Simulation summary

Task: estimate the r²SCAN result for Mn5Si3-type pentatitanium trisilicide.
Answer: permittivity at 633 nm (ε1) -0.46 and permittivity at 633 nm (ε2) 25

Q: What does r2SCAN+U give for H2MnNpO6 [P-1]?
A: The other spins edge below the valence band top is 0.68 eV and the other spins edge above the conduction band bottom is 0.13 eV.